Computed values

Compound, System, Theory, Remark, Result
surface step Ir(CH2CHCH2)3* + O* → Ir(CH2CHCH2)2* + CH2CH(CH2)O* on an Ir(111) slab carrying 5.0 preadsorbed O atoms per nm², surface cell area 1.61 nm², harmonic transition-state theory on r2SCAN+rVV10//rev-vdW-DF2, "the same calculation in rev-vdW-DF2 missed its lab check on clean surfaces' barriers; a lower path may have been missed; only an estimate, as no saddle converged; may be too fast, as any rise to the separated fragments isn't counted", "log10 of the forward rate coefficient in s⁻¹ per surface site at 200 °C, for unit coverages of the reactants 3.1; log10 of the forward rate coefficient in s⁻¹ per surface site at 300 °C, for unit coverages of the reactants 4.7; log10 of the forward rate coefficient in s⁻¹ per surface site at 400 °C, for unit coverages of the reactants 5.8"
CH3C(O)2CHC(CH2)O(ads) → CH3C(O)2CHC(CH)O(ads) + H(ads) on the Rh(100) surface, -, harmonic transition-state theory on rev-vdW-DF2, this method missed its lab check on barriers, "log10(kf/s⁻¹) at 200 °C 6.1; log10(kf/s⁻¹) at 300 °C 7.3; log10(kf/s⁻¹) at 400 °C 8.2; log10(k_rev/s⁻¹) at 300 °C, per site at unit coverages 8.2"